HSE06 hybrid DFT run on BaCaCdAs2 (Cmc21, orthorhombic) finished: computed band gap = 1.3 eV